Computed values

PbGeSe2Te, atomically thin sheet, 180°-twisted bilayer, Se-on-Te stacking by rVV10 → DOS near EF (about ±0.2 eV) 0.756 states/eV per atom, interlayer binding energy of the bilayer 0.472 J/m^2
CoO2, sheet, two layers, turned 180°, O over Co by PBE+D3(BJ) → net magnetization 0.33 μB/atom